rev-vdW-DF2 predicts that neutral Pt on the Te site (next to 3 Mo) in MoPtTe4 in No. 187 (cell size N_atoms = 24) has a mean radial shift ⟨Δr⟩ of the defect's first neighbours (negative if inward) of -0.086 Å and a largest displacement magnitude among host-lattice atoms of 0.126 Å. DFT-PBEsol predicts that a neutral Al-site vacancy (site 2 of 2) in ordered In0.5Al0.5N in No. 156 (cell size N_atoms = 32) has a mean radial shift ⟨Δr⟩ of the defect's first neighbours (negative if inward) of 0.224 Å and a largest displacement magnitude among host-lattice atoms of 0.296 Å. DFT-r2SCAN predicts that neutral Y on the Zn site in spinel ZnY2S4 (cell size N_atoms = 28) has a mean radial shift ⟨Δr⟩ of the defect's first neighbours (negative if inward) of 0.165 Å and a largest displacement magnitude among host-lattice atoms of 0.166 Å. DFT-PBEsol gives a neutral N-site vacancy (site 2 of 3) in Mo3TiCN3 in No. 156 (cell size N_atoms = 32) a mean radial shift ⟨Δr⟩ of the defect's first neighbours (negative if inward) of 0.029 Å and a largest displacement magnitude among host-lattice atoms of 0.070 Å.